DFT results

Crystal  Symmetry  System  Theory  ε⊥ (normal to the (0001) plane) [%]
GaInO7Zn4  P6_3/mmc, no. 194  ε_biax = +1.2% in the (0001) plane  DFT (PBE)  -1.018